Calculated properties

Formula	Symmetry	Case	experiment	Functional	Remark	Result
Ga2In4P5As	P3m1	-	-	HSE	-	theoretical smallest direct gap 0.941 eV
PbSnS2	Amm2	+1% biaxial strain in the (001) plane, other dimensions held	-	rSCAN	-	theoretical smallest direct gap 1.175 eV
ordered InP0.2Sb0.8	I-4	at 3 GPa	-	HSE	-	theoretical smallest direct gap 0.770 eV
BaAl2TiO6 (barium aluminum titanium oxide)	R32	-	-	DFT-LDA	-	theoretical smallest direct gap 1.786 eV
HgBiAsSe	R3m	-	-	HSE	-	theoretical smallest direct gap 0.884 eV
C4H5BrClN3	P-1	+3% biaxial strain in the (001) plane	-	HSE06+D3	-	theoretical smallest direct gap 3.670 eV; hole mass (harmonic mean over directions) 2.459 m_e; energy relative to the unstrained cell 0.343 meV/atom; mean in-plane stress, positive in tension 0.355 GPa
SnO2	I4/m	+3.38% shear strain between [100] and [001]	unstrained SnO2 (tetragonal, P42/mnm): band gap 3.6 eV	GW (G0W0@r²SCAN)	-	theoretical smallest direct gap 3.991 eV
Pb7SnS6Se2	P2/m	+3% biaxial strain in the (100) plane, other dimensions held	-	PBE0	doubtful: the k-points may have missed a band edge, or a crossing of bands	theoretical smallest direct gap 1.352 eV
rock-salt caesium fluoride	Fm-3m	-	-	SCAN	-	theoretical smallest direct gap 6.195 eV
ST12 germanium	-	+1.5% biaxial strain in the (100) plane	-	GFN1-xTB (tight binding)	-	theoretical smallest direct gap 0.446 eV
spinel dilithium molybdate	-	-	-	DFT-LDA	-	theoretical smallest direct gap 4.012 eV
Fr4NaAg3S4 (francium sodium silver sulfide)	C2/m	at 2 GPa	-	HSE	-	theoretical smallest direct gap 3.006 eV